## α-cristobalite SiO2(101) with 4.9 single silanols per nm², C atom (in C12H29HfO4; bonded to 3 H and C; one of 8 alike) of reacted Hf(OiPr)4 (turned into C12H29HfO4 (with H from the slab, on O)), coverage 0.61 per nm²
HSE06 ΔSCF on r²SCAN+rVV10 geometries results
remark: its lab check passed, but had no case like this; other products may be lower
binding energy E$_{b}$ of the carbon 1s level with respect to the vacuum level of the surface without adsorbates (calibrated to one measured line): 289.88 eV